Simulation summary

With DD-RSH-CAM, we obtain for interstitial Al in ZrO2 (space group P42/nmc) (remark: further charges may be stable) a (+3/+1) transition level above the valence band of 5.62 eV and a (+3/+1) transition level below the conduction band of 1.04 eV.
Calculations on a hexagonal Ti6SiAs2(11-20) slab (space group P-62m) (outermost layer 2 Ti, subsurface SiAs2 and, on the other side, outermost layer Ti, subsurface 2 Ti) with r²SCAN yield an average surface energy of 2.04 J/m2 and a directionally averaged mean tensile surface stress f of 1.2 N/m.
Calculations on a cubic ScCo3C(1 1 0) slab (space group Pm-3m) (outermost layer ScCoC, subsurface 2 Co and, on the other side, outermost layer 2 Co, subsurface ScCoC) with r²SCAN yield an average surface energy of 2.49 J/m2 and a directionally averaged mean tensile surface stress f of 1.7 N/m.
With r2SCAN+rVV10, we obtain for a wurtzite AlSb(11-20) slab (outermost layer AlSb, subsurface AlSb, from the bulk band edges) a conduction band minimum below the vacuum level of 3.52 eV. Experiment gives AlSb (zincblende, F-43m) an electron affinity of 3.65 eV.
With r2SCAN+rVV10 with HSE06 band edges, we obtain for Li at the Mg position (LiMg) in orthorhombic MgZnSe2 (space group Pmc21) (in the growth limit that most favours this defect) (remark: further charges may be stable) a charge-state 0 formation energy (EF at the VB maximum) of 0.98 eV and a charge-state -1 formation energy (EF at the VB maximum) of 1.58 eV.
Calculations on a S vacancy defect (VS) in tetragonal Tb2Ti2O5S2 (space group I4/mmm) (in the growth limit that most favours this defect) with r2SCAN with HSE06 band edges (remark: further charges may be stable) yield a defect formation energy at mid-gap of -0.08 eV.
Calculations on a vacancy of Hf next to a vacancy of O in HfSiO4 (space group I41/amd) with HSE06 (remark: v_Hf–v_O(-4) may not be converged; v_Hf(-4) may not be converged; some electrons of v_O(-3) may be the host's own) yield a complex binding energy (positive = bound) for Fermi level at the conduction band minimum of -1.46 eV.
With r2SCAN with HSE06 band edges, we obtain for a Ga vacancy defect (VGa) in monoclinic MgGa4O7 (space group C2/c) (8f (0.12, 0.44, 0.71), growth conditions giving the lowest defect formation energy) a defect formation energy at mid-gap of 4.85 eV.